{"formula": "interstitial O in amorphous In-Ga oxide (In:Ga = 1:5)", "case": "at a site where it rests at charge 0 as a peroxide ion, with O bonded to Ga at 1.89 Å, In at 2.19 Å, and O bonded to Ga at 1.92 Å, Ga at 1.99 Å", "xc": "DD-PBE0", "remark": "a learned potential made the glass; not checked against measurements, and a related check on crystals missed; a single hole may be bound too weakly; one site in one model; a lower form of another sort isn't counted", "transition level ε(0/-) measured down from the CBM [eV]": 1.47, "transition level ε(-/2-) measured down from the CBM [eV]": 2.39, "transition level ε(0/-) measured from the VBM [eV]": 2.87, "transition level ε(-/2-) measured from the VBM [eV]": 1.95}
{"formula": "an interstitial O2 molecule in amorphous In-Ga-Zn oxide (In:Ga:Zn = 1:1:4)", "case": "at a site beside a void where it rests at charge 0 as a triplet O2 molecule, with O bonded to Zn at 2.48 Å, and O bonded to no metal", "xc": "HSE", "remark": "a learned potential made the glass; not checked against measurements, and a related check on crystals missed; one site in one model", "transition level ε(0/2-) measured down from the CBM [eV]": 0.55, "transition level ε(0/-) measured down from the CBM [eV]": 0.65, "transition level ε(-/2-) measured down from the CBM [eV]": 0.46}